## CuNaKAs in P2_1/m, Cd(Cu) center, 1 in 8
r2SCAN meta-GGA results
lattice parameter a: 5.733 Å
lattice parameter b: 5.437 Å
lattice parameter c: 6.533 Å
mean distance between the dopant and its 2 nearest neighbours: 2.534 Å
volume change per atom: 2.172 %